[DFT (PBEsol)] VCu2LiS4 (space group P-42m): bulk modulus = 29 GPa